| Compound | Symmetry | System | expt. | Functional | Remark | Result |
|---|---|---|---|---|---|---|
| 2H-SiC | - | initial structure: wurtzite | - | GFN1-xTB (tight binding) | - | total energy with respect to the P63mc structure 19.63 meV/atom |
| Al2Se2ClBr | Cm | - | - | HISS+SOC | - | calculated minimum vertical band gap 4.750 eV |
| WTiSiGe3 | C2 | - | - | PBEsol | - | polycrystalline longitudinal sound velocity 5.691 km/s; shear sound speed (polycrystalline) 3.288 km/s; Debye temperature from elastic wave velocities 442.6 K |
| InAgAt4 | I-4, #82 | - | - | PBEsol | - | incompressibility 9 GPa |
| IrSrLiH6 | F-43m, #216 | - | - | mBEEF | - | cell volume per atom 11 Å3/atom |
| W2CrSe4Te2 | P3m1 | - | - | GW (G0W0 from HSE06) | not the ground state; doubtful: the differences between the cells may be largely numerical noise or rounding | calculated minimum vertical band gap 0.827 eV |
| Pt2ZrHfS6Se2 | Cm, #8 | - | - | rVV10 | - | incompressibility 43 GPa |
| MnS2 | Pa-3, #205 | - | MnS2 (pyrite, Pa-3): ordered moment = 5 μB (for Mn) | LDA | - | density of electronic states g(E) within roughly 0.4 eV on either side of the Fermi level 0.795 states/eV per atom; spin polarization P close to the Fermi level -95.57 %; maximum local spin moment 1.031 Bohr magnetons |
| NaCuSe | P63/mmc | - | - | HSE06 | - | ΔHf -0.8 eV per atom |
| In4Pb | C2/m | - | - | r2SCAN | - | cell volume per atom 27 Å3/atom |
| WTa2 | P-1 | - | - | r2SCAN | - | cell volume per atom 17 Å3/atom |
| PbSnAu2Ag2O4 | C2, #5 | (001) in-plane biaxial strain of +0.5% | - | HSE06 | - | calculated Eg 1.6 eV |